Calculated properties

Within DFT-r2SCAN, InNbWN4 (indium niobium tungsten nitride) [Cc, No. 9] is found to have a density of 8.50 g/cm^3, an energy relative to competing phases of 69 meV/atom and an E_coh per atom of 5.70 eV/atom.
Within r2SCAN+rVV10, Sc2SbTe5 [P3m1, No. 156] is found to have a density of 5.68 g/cm^3, an energy relative to competing phases of 76 meV/atom, an E_coh per atom of 3.83 eV/atom and a Fermi-level density of states of 0.29 per eV per atom.
Within r2SCAN+U, In3AlO6 [R-3] (no spin) is found to have a density of 6.56 g/cm^3.
Within DFT-r2SCAN, Tl2Ba2GeSe5 [I4/m, No. 87] is found to have a density of 6.07 g/cm^3, an energy relative to competing phases of 44 meV/atom and an E_coh per atom of 3.68 eV/atom.
Within DFT-r2SCAN, BaRuO4 (barium ruthenium oxide) [P2_1/c, No. 14] is found to have a density of 4.85 g/cm^3, an energy relative to competing phases of 2 meV/atom and an E_coh per atom of 5.09 eV/atom.
Sn2SiO4 [I4_1/amd, No. 141] was studied in r2SCAN+rVV10, where its density equals 4.55 g/cm^3, its energy relative to competing phases equals 257 meV/atom and its E_coh per atom equals 5.20 eV/atom.
Cu2Cd2SnSe5 [C2] (no spin) was studied in r2SCAN+rVV10, where its density equals 5.75 g/cm^3, its E_coh per atom equals 3.27 eV/atom and its Fermi-level density of states equals 0.004 per eV per atom.
Within r2SCAN+rVV10, CuInXeBr4 [I-4] is found to have a density of 4.38 g/cm^3, an energy relative to competing phases of 80 meV/atom and an E_coh per atom of 2.44 eV/atom.
Within r2SCAN+rVV10, TiCoNi2Sb4 (titanium cobalt nickel antimonide) [P3m1, No. 156] is found to have a density of 7.95 g/cm^3, an energy relative to competing phases of 50 meV/atom, an E_coh per atom of 4.21 eV/atom and a Fermi-level density of states of 0.36 per eV per atom.
intermetallic Fe2PdAg [I4/mmm, No. 139] was studied in DFT-r2SCAN, where its density equals 9.50 g/cm^3, its energy relative to competing phases equals 221 meV/atom, its E_coh per atom equals 3.93 eV/atom and its Fermi-level density of states equals 0.69 per eV per atom.
Within r2SCAN+rVV10, Sc3Si4Bi3 [C2/m, No. 12] is found to have a density of 6.33 g/cm^3, an energy relative to competing phases of 66 meV/atom, an E_coh per atom of 4.42 eV/atom and a Fermi-level density of states of 0.35 per eV per atom.
Within r2SCAN+rVV10, Al2RhSe5 (aluminum rhodium selenide) [Pmn2_1, No. 31] is found to have a density of 5.05 g/cm^3, an energy relative to competing phases of 79 meV/atom, an E_coh per atom of 4.09 eV/atom and a Fermi-level density of states of 0.23 per eV per atom.
Within DFT-r2SCAN, Mg2Pd6Ag [P42/mnm] is found to have a density of 9.50 g/cm^3, an energy relative to competing phases of 12 meV/atom, an E_coh per atom of 3.85 eV/atom and a Fermi-level density of states of 0.38 per eV per atom.
Within r2SCAN+rVV10, HgGeMoBr6 [P-1, No. 2] is found to have a density of 5.04 g/cm^3, an energy relative to competing phases of 26 meV/atom and an E_coh per atom of 2.81 eV/atom.
CaPdO2 [C2/m] was studied in DFT-r2SCAN, where its density equals 5.65 g/cm^3 and its E_coh per atom equals 4.83 eV/atom.
Ba2La2MgIr2O12 [R-3] was studied in DFT-r2SCAN, where its density equals 7.56 g/cm^3, its energy relative to competing phases equals -14 meV/atom and its E_coh per atom equals 5.67 eV/atom.